First-principles data

Cu2Al2Se3S (C2) | TASK | computed E_g,dir^TASK − E_g,fund^TASK: 0.00 eV
Er2Pd3Ga5 (Cmc21), (0 0 1)-oriented surface | DFT-r2SCAN | surface formation energy: 1.3 J/m2
Ga5As3Te3 (Pmm2), (010) surface | r2SCAN+rVV10 | surface formation energy: 0.6 J/m2
BeGeAsP (Cc) | DFT-HSE06 | p-type Fermi surface complexity factor calculated with the HSE06 hybrid functional: 1.3 | smallest principal hole effective mass (HSE06): 0.17 mₑ | largest principal hole effective mass (HSE06): 0.85 mₑ | minimum vertical separation between the two highest valence bands near the VBM (HSE06): 0.04 eV | assured hole Fermi surface complexity factor (HSE06): 1.3 | assured HSE06 hole DOS effective mass: 0.39 mₑ
CuCd2AlS4 (I-4), temperature: 600, bands: hse06, carriers: holes, doping: 19 | AMSET without the carriers' screening of phonons (r2SCAN's bands fitted to HSE06's, with spin-orbit coupling) | AMSET hole drift mobility at T = 600 K: 4 cm² V⁻¹ s⁻¹ | hole mobility μ_h at 600 K along the second-highest-mobility axis (AMSET): 5 cm² V⁻¹ s⁻¹ | Fröhlich scattering fraction for holes in the impurity-free crystal at 600 K: 95 % | hole POP scattering rate at 600 K (undoped crystal): 255.0 per ps | hole drift mobility μ computed using AMSET at a carrier density of 10¹⁹ cm⁻³ and 600 K: 4 cm² V⁻¹ s⁻¹ | electrical conductivity σ computed with AMSET for 10¹⁹ cm⁻³ hole doping at 600 K: 6 S/cm
Ag2GaAlTe4 (I-4) | DFT-r2SCAN | volume: 31 Å³ per atom
CuGa2AsTe2 (I-4m2) | r2SCAN+rVV10 with the gap of HSE06, with independent particles | highest principal refractive index n_max (1550 nm): 3.48
tetradymite (Bi2Te2S) (R-3m) | DFT-r2SCAN | ε_inf: 17.08
Zr2NiSi (Amm2) | DFT-r2SCAN | volume: 17 Å³ per atom
SiS (Cmc21) | DFT-HSE06 | computed bandgap energy: 0.8 eV
L21 Ru2FeSn, (1 1 1)-oriented surface | DFT-r2SCAN | surface formation energy: 2.3 J/m2
Bi4GeS7 (P-3m1) | HSE06+D3 | net magnetization: 0.0 Bohr magnetons per atom
Ho3Y (P63/mmc) | DFT-PBEsol | ρ: 8.05 g/cm³ | formation energy with respect to competing phases: 10 meV atom⁻¹ | electronic density of states at the Fermi level N(E_F): 1.81 per eV per atom
ScNb2O6 (P21/c) | r2SCAN0 | enthalpy of formation: -3.2 eV atom⁻¹
SbO(PO4) (C2/c) | r2SCAN+rVV10 | net magnetization: 0.0 Bohr magnetons per atom
TiW3 (Immm), (013) surface | DFT-r2SCAN | work function Φ: 4.0 eV